DFT results

With GAM, we obtain for BaO6PbSnTi in No. 47 a shear modulus (VRH average) of 80.33 GPa, a polycrystalline Young's modulus (Hill) of 203.3 GPa, a highest Γ-point phonon frequency of the simulation cell of 684.9 1/cm, a ν_H of 0.265, an aggregate compressional wave velocity V_P of 5.865 km s⁻¹ and a speed of sound (shear waves, polycrystal) of 3.314 km s⁻¹.
With MS1, we obtain for M-type GdO4Ta in No. 15 a maximum site-projected spin moment of 6.820 μB.